Within r2SCAN+U, with Eu²⁺ and U = 5 eV, Eu1 F6 Th1 [P-6m2, hexagonal] (U: 5, valence: 2) is found to have an energy position of the topmost occupied 4f state from r²SCAN+U of 4.6 eV and a lowest-lying empty 4f level position calculated with r2SCAN + Hubbard U of 15.4 eV.